{"formula": "AgPdAuF₆", "sg": "P4₂nm", "case": "(100) surface, F-terminated, with 2 F beneath", "xc": "r2SCAN meta-GGA", "mean in-plane tensile surface stress [N/m]": 0.9}
{"formula": "monoclinic ZrO₂", "sg": "P2₁/c", "case": "pair made of a substitutional fluorine impurity at the oxygen site and a vacant zirconium site", "xc": "HSE06 hybrid DFT", "remark": "the host may rearrange around F_O–v_Zr(0); F_O–v_Zr can rearrange into a lower defect; the host may rearrange around v_Zr(-1); v_Zr can rearrange into a lower defect", "binding energy (energy released on pairing) for (F_{O}–Va_{Zr})× formed from F_{O}• + Va_{Zr}′ [eV]": 0.94}
{"formula": "In₄GeS₄", "sg": "Pa3̄", "case": "neutral vacant germanium site, Ge-rich conditions", "xc": "r2SCAN meta-GGA", "energy of formation [eV]": 3.00}
{"formula": "In₄(P₂S₆)₃", "sg": "P2₁/c", "xc": "r2SCAN+rVV10", "exfoliation energy (E_exf) [meV/Å²]": 15.7, "exfoliation energy [meV atom⁻¹]": 54, "monolayer ionization energy [eV]": 6.46, "monolayer electron affinity [eV]": 4.32, "layer thickness between outermost atomic planes [angstrom]": 3.40}